| Crystal | Symmetry | Theory | Lattice constant a [Å] | Lattice constant b [Å] | Lattice constant c [Å] | Density [g/cm³] | Mean distance to the nearest neighbour [Å] |
|---|---|---|---|---|---|---|---|
| orthorhombic ordered Ta₀.₅Nb₀.₅P | Imm2 | GGA-PBEsol | 3.309 | 3.323 | 11.30 | 8.975 | 2.515 |